DFT results

Formula; Symmetry; Functional; Result; observed
ZrSi2; P6/mmm; r²SCAN; "ρ 4.927 g/cm³; mean nearest-neighbor separation 2.516 angstrom; a 4.004 angstrom; unit-cell parameter c 3.577 angstrom; shortest interatomic distance involving Zr 2.923 angstrom"; ZrSi2 (orthorhombic, Cmcm): density 4.88 g/cm³ (theoretical density)
BaSn2S3; P-3m1; WC; directional harmonic mean hole mass ⟨1/m_h*⟩⁻¹ 0.376 m₀; -